Hf4Zr2CN5 [C2/m, No. 12], neutral V_Hf center, 36-atom supercell
functional: DFT-PBEsol
density of states within about 0.4 eV of the Fermi energy: 0.222 states/eV per atom

La4PoTe3 [Pm-3m, No. 221]
functional: DFT-HSE06
density of states within about 0.4 eV of the Fermi energy: 0.558 states/eV per atom

Ni4InSn6 [I-42m, No. 121], (001)-oriented surface, 9.4 Å thick
functional: DFT-r2SCAN
density of states within about 0.2 eV of the Fermi energy: 0.548 states/eV per atom

Sr2Ni4GeSi [P-3m1], (10-10) surface, 10.5 Å film
functional: GAM
electron work function: 3.3 eV

ordered ZnSe0.25Te0.75 [P-43m, No. 215], P_Se center, 1 out of 4
functional: DFT-HSE06
remark: doubtful
ΔE_sub: 2.1 eV

KAlS2 [C2, No. 5], Pb_Al center (site 2 of 2), 1 out of 8
functional: DFT-r2SCAN
average distance from the dopant site to its 4 nearest neighbors: 2.681 Å
per-atom volume change ΔV/V0: -2.426 %

CaTlI3, 2D sheet
functional: HSE12
VBM depth below vacuum: 6.7 eV

ordered CdS0.6Se0.4 [Cm, No. 8], (010)-oriented surface, 4.2 Å thick
functional: HSE06@PBE
electron affinity: 3.6 eV

W2Rh9Ga [P4/mmm, No. 123], Ta_W center, 1 out of 8
functional: r2SCAN+SOC
ΔE_sub: -1.4 eV

Nb2S5 [C2/c]
functional: DFT-PBEsol
remark: doubtful: the gap is so narrow that the bands may be crossed or inverted
calculated VBM–CBM gap: 0.1 eV

MnFeSi [P-62m, No. 189], (10-10)-oriented surface, 16.4 Å thick
functional: DFT-HSE06
density of states within about 0.2 eV of the Fermi energy: 0.270 states/eV per atom
spin polarization P close to the Fermi level: -31.25 %
maximum spin magnetic moment on a single atom: 3.848 μ_B

UAsSb [P4/nmm, No. 129], La_U center, 1 out of 8
functional: DFT-PBEsol
unit cell dimension a: 4.104 Å
c lattice constant: 8.263 Å
average distance from the dopant site to its 9 nearest neighbors: 3.109 Å
per-atom volume change ΔV/V0: 1.833 %